DFT results

Formula; Symmetry; System; Method; Remark; Result
alpha-cristobalite SiO2 (101) surface, single silanol coverage 4.9 /nm²; -; reaction O-H* + SiMe3(OEt) → O-SiMe3* + EtOH (first ligand exchange), 1.63 nm² simulation cell; r²SCAN+rVV10; -; "zero-point vibrational contribution to the activation energy out of the adsorbed precursor state 0.03 eV; zero-point correction to ETS, with the separated reactants as the zero of energy 0.06 eV; change in zero-point energy on adsorption, before reaction 0.03 eV; ΔE_ZPE of the overall reaction, from separated reactants to separated products 0.02 eV"
gaseous NbS; -; name: niobium monosulfide; binary-encounter-Bethe (BEB) theory on Hartree-Fock orbitals with an ωB97M-V threshold; "not checked against measurements; Hartree-Fock's electronic state may differ from DFT's"; "total electron ionization (EI) cross-section maximum 10.6 Å²; electron impact energy at maximum σ_ion 54 eV"
C; Fd-3m; Au on C's site; DD-RSH-CAM; -; "nearest-neighbor Au-C distance (charge state +2) 1.89 Å; Au off-site displacement, q = +2 0.07 Å; nearest-neighbor Au-C distance (charge state +1) 1.89 Å; Au off-site displacement, q = +1 0.05 Å; nearest-neighbor Au-C distance (charge state 0) 1.90 Å; Au off-site displacement, q = 0 0.00 Å"
amorphous InGaZnO_x (In/Ga/Zn molar ratio 1/3/2); -; "O atom (bonded to 1 Ga and 3 Zn; 2.77 Å from the defect) at an O vacancy holding two H (charge 0; as two H on metals; the missing O was bonded to 1 In, 1 Ga and 2 Zn; nearest metals Zn at 1.7 Å, Ga at 1.9 Å, Zn at 2.3 Å, In at 2.4 Å and Zn at 3.5 Å)"; HSE06 on r²SCAN geometries; "such values missed their lab check; a learned potential made the glass"; C_Q (e²qQ/h) of ¹⁷O 2.87 MHz
indium phosphide; No. 216; Ga substituting for P at an undissociated screw dislocation, Burgers vector 1/2⟨110⟩, line along ⟨110⟩, core structure: glide set, reconstructed with a double period, one defect per 16.7 Å of line; HSE06 on r²SCAN geometries; the same calculation in r2SCAN missed its lab check in Si; "binding energy to the dislocation in charge state 0 (positive = attractive) 1.88 eV; binding energy to the dislocation in charge state -1 (positive = attractive) 1.49 eV"
hydrogen interstitial in low-density a-InGaZnO4 with a density of 5.53 g cm⁻³; -; sample #3 (168 atoms), Fermi level at the CBM, relative to ½H2; HISS; "a learned potential made the glass; not checked against measurements"; "lowest defect formation energy over all sites, charge state +1 -0.48 eV; minimum E_form over sites (q = -1, non-hydride structures omitted at q = -1) 0.21 eV"
α-AlF3(01-12), six-coordinated site; -; "ligand transfer F* + SiCl4 → Cl* + SiFCl3, which hands Cl to a top Al atom (originally bonded to 6 F; already with 2 Cl in place of as many F), in-plane supercell area: 1.92 nm2"; ωB97M-V//r²SCAN+rVV10; "r2SCAN+rVV10 missed its lab check on barriers; other bonds change too; the ligand ends on another atom; the products lie above the transition state; the saddle covers only part of the step"; max_(i<j) (Ej − Ei) along the reaction path, including desorption 1.28 eV
monoclinic (P21/c) phase of HfO2 doped with Si at 6.25% of cation sites in a planar arrangement filling adjacent cation layers in sequence, perpendicular to the polar phase's c axis; -; supercell of Hf30Si2O64, σij = 0 for all components; HSE; not checked against measurements; computed bandgap energy (counting any defect levels) 5.82 eV
the gas-phase ion-pair formation e⁻ + InH(NEt2) → In(NEt2)⁺ + H⁻ + e⁻; -; -; CCSD(T)//ωB97X-D3(BJ); not checked against measurements; thermochemical threshold Eth(0 K) 7.13 eV
copper; No. 225; P bound to a monovacancy, P coordination: 12 Cu, incl. E_f(vacancy), P source: PH3, H2 released; RPBE on rescaled r²SCAN geometries; not checked against measurements; "energy of solution ΔE_sol (ZPE not included) 0.39 eV; ZPE-corrected solution energy (ZPE from r2SCAN) 0.20 eV"
α-gallium nitride; -; Ga monovacancy neighboring H in an interstitial position (V(Ga)–H(i)), charge 0, spin 1, about Cs symmetry, nucleus: Ga with 4 N at 1.93 to 1.95 Å, 1.93 Å from the atom with the most spin, mean of 2 alike, the lower in isotropic coupling's size of 2 such; DD-PBE0 on HSE06 geometries; the isotropic part lacks core polarization; "⁶⁹Ga isotropic hyperfine coupling -48.0 MHz; b(⁶⁹Ga) (axial hf term, A∥ = a + 2b) 0.41 MHz"
dissociative attachment process e + CF2Br → Br⁻ + CF2 in the gas phase; -; -; CCSD(T)//ωB97X-D3(BJ); not checked against measurements; thermochemical threshold Eth(0 K) -1.95 eV